Calculated properties

the reaction 2 Ni(iPr-dad)2(g) + 5 Al(CH3)2Cl(g) → Ni2Al3(s) + 3/2 AlCl3(g) + 1/2 AlCl(g) + 17 C2H2(g) + 8 HCN(g) + 26 H2(g) (iPr-dad: 1,4-diisopropyl-1,4-diazabutadiene) was studied in ωB97M(2) with measured sublimation enthalpies and rev-vdW-DF2's formation energy of the solid (remark: the same calculation in ωB97M-V missed its lab check), where its heat of reaction at 298 K (ΔH) equals 53.94 eV.